Calculated properties

Ba4Y2Ti4O15 [R3]; r2SCAN; volumetric mass density: 5.77 g cm⁻³; cohesive energy: 6.57 eV atom⁻¹
Mn5PdPt4 [No. 12]; r2SCAN; volumetric mass density: 13.13 g cm⁻³; energy above the lowest-energy combination of other phases: 3 meV/atom; cohesive energy: 5.02 eV atom⁻¹; DOS at EF: 0.09 per eV per atom
strontium carbonate (SrCO3) [No. 194]; r2SCAN; volumetric mass density: 2.85 g cm⁻³; energy above the lowest-energy combination of other phases: 156 meV/atom; cohesive energy: 5.89 eV atom⁻¹ [measured: SrCO3 (strontianite, Pnma): density = 3.7 g/cm³]
BBeW [No. 62]; r2SCAN; volumetric mass density: 11.92 g cm⁻³; energy above the lowest-energy combination of other phases: 33 meV/atom; cohesive energy: 6.30 eV atom⁻¹; DOS at EF: 0.28 per eV per atom
Ca2Ag2SiO5 [P21/m]; r2SCAN; volumetric mass density: 3.99 g cm⁻³; energy above the lowest-energy combination of other phases: 143 meV/atom; cohesive energy: 5.11 eV atom⁻¹
Cu3O4Sn [No. 1]; r2SCAN+rVV10; volumetric mass density: 6.74 g cm⁻³; energy above the lowest-energy combination of other phases: 66 meV/atom; cohesive energy: 4.48 eV atom⁻¹; DOS at EF: 0.03 per eV per atom
alpha-lithium aluminium oxide; r2SCAN; volumetric mass density: 3.42 g cm⁻³; energy above the lowest-energy combination of other phases: -82 meV/atom; cohesive energy: 5.68 eV atom⁻¹ [measured: density = 3.4 g/cm³ (α, theoretical density)]
NiPtY [No. 74]; r2SCAN; volumetric mass density: 11.26 g cm⁻³; energy above the lowest-energy combination of other phases: 54 meV/atom; cohesive energy: 5.68 eV atom⁻¹; DOS at EF: 0.44 per eV per atom